According to PBEsol + a wind-force scattering model, the exchange of a host Ti atom with a neighboring Ti vacancy in TiSi2 in Cmcm, no. 63 (migration path of 3.57 Å, initial-to-final site vector (0, 0, 1) in crystal coordinates) (remark: the same calculation in r2SCAN missed its lab check; its sign is often wrong in transition metals) has an electromigration wind-force coefficient K, Z*_wind × ρ, with j parallel to the jump vector (negative = force in the direction of electron flow) of -398 micro-ohm cm. According to RPBE + a wind-force scattering model, the Hf solute–vacancy exchange jump into a neighboring Cu site of Cu in Fm-3m, no. 225 (migration path of 2.53 Å, initial-to-final site vector (0, 0.5, 0.5) in crystal coordinates) (remark: the same calculation in r2SCAN missed its lab check; may depend on the cell's size) has an electromigration wind-force coefficient K, Z*_wind × ρ, with j parallel to the jump vector (negative = force in the direction of electron flow) of -209 micro-ohm cm.